Calculated properties

| crystal | symmetry | theory | result | experimental value |
|---|---|---|---|---|
| rock-salt InP | Fm-3m | DFT (r2SCAN) | rigidity modulus 42 GPa; elastic modulus (E) 109 GPa | InP (F-43m): shear modulus = 34 GPa; InP (zincblende, F-43m): Young's modulus = 92 GPa (single crystal, 300 K, any direction within (111) plane, derived from measured elastic constants, ultrasound velocity) |
| orthorhombic perovskite YScO3 | - | r²SCAN, harmonic | lowest zone-center optical phonon frequency from r2SCAN (imaginary modes shown as negative) 96 cm⁻¹; r2SCAN wavenumber of the highest optical mode at Γ excluding the non-analytical term 667 cm⁻¹; lowest wavenumber of the cell-doubling phonons calculated with r2SCAN (negative if imaginary) 43 cm⁻¹; frequency of the leading phonon instability in r²SCAN (negative, 0 if no mode is unstable) 0 cm⁻¹; r²SCAN maximum phonon frequency ω_max 705 cm⁻¹; avg. phonon freq. (DFT, r2SCAN) 340 cm⁻¹ | - |
| TcP3 | Pnma | DFT (r2SCAN) | cell volume per atom 15.4 Å³ per atom | - |
| Cu2B2Se3S | C2 | DD-r²SCANH with spin-orbit coupling | computed band-gap energy 2.36 eV | - |